crystal & case & theory & remark & result \\
\hline
P-4m2 GaAlAs₂ doped with 1.4×10²¹ cm⁻³ Zn (12.5% of the Ga sites) & chemically ordered alloy, periodic neutral impurities, r2SCAN lattice of the undoped host, spin-orbit coupling neglected & HSE06 on r²SCAN geometries & not checked against measurements & p/N_A 1; computed undoped host band gap 1.824 eV \\
Hg-substituted GaAs (F-43m, Ga-site dopant fraction 6.25%, dopant concentration 1.4×10²¹ cm⁻³) & periodic neutral impurities, r2SCAN lattice of the undoped host, spin-orbit coupling neglected & TASK on r²SCAN geometries & not checked against measurements & p/N_A 1 \\
InAlP2 (P-4m2) with Zn on 6.25% of the Al sites (6.8×10²⁰ cm⁻³) & ordered alloy, periodic array of neutral dopants, at the undoped r2SCAN lattice, no spin-orbit coupling & LAK on r²SCAN geometries & not checked against measurements & p/N_A 1 \\